CsRb3S2 (P-4m2) | PBEsol | B0: 17 GPa
InAl3N3As (R3m) | PBEsol | ΔHf: -0.55 eV per atom